Simulation summary

Formula; Symmetry; Method; Result
Zr₅Co₂Ir; I4/mcm; r2SCAN; "zirconium 4d occupation number per atom 3.1; DOS-weighted average of E − E_F over occupied Zr 4d states -2.10 eV; cobalt 3d occupation number per atom 7.9; DOS-weighted average of E − E_F over occupied Co 3d states -1.92 eV; iridium 5d occupation number per atom 7.9; DOS-weighted average of E − E_F over occupied Ir 5d states -3.34 eV"
ordered La₃AsTe₀.₅Se₁.₅; C2/m; r2SCAN+rVV10; "lanthanum 5d occupation number per atom 2.1; lanthanum 4f occupation number per atom 0.2; DOS-weighted average of E − E_F over occupied La 4f states -2.33 eV; arsenic 4s occupation number per atom 1.5; DOS-weighted average of E − E_F over occupied As 4s states -10.66 eV; arsenic 4p occupation number per atom 3.7"
Sc₂MgPt₉; P4/mmm; r2SCAN; "scandium 3d occupation number per atom 1.9; DOS-weighted average of E − E_F over occupied Sc 3d states -3.10 eV; platinum 5d occupation number per atom 9.0; DOS-weighted average of E − E_F over occupied Pt 5d states -3.36 eV"
SrBiMnFeO₆; R3; r2SCAN+U; "iron 3d occupation number per atom 5.6; centre of gravity of the occupied Fe 3d states with respect to the top of the valence band -5.97 eV; oxygen 2p occupation number per atom 5.1; centre of gravity of the occupied O 2p states with respect to the top of the valence band -2.63 eV"